Simulation summary

HSE06 hybrid DFT gives Ga substituting for Si (6-fold site) in Pt2Si3 (P63/mmc) (1 in 24) a substitution energy of -0.6 eV.